{"formula": "BiAlTeO6", "sg": "Pna21", "xc": "HSE06", "formation energy [eV per atom]": -1.62}
{"formula": "NaSbSe2", "sg": "Fdd2, #43", "xc": "HSE06", "formation energy [eV per atom]": -0.69}